Hf(NEtMe)4 adsorbed on bare Ru(0001), undissociated, 0.63 molecules/nm² | vdW-DF2 | shortest bond from adsorbate Hf to surface Ru: 3.02 Å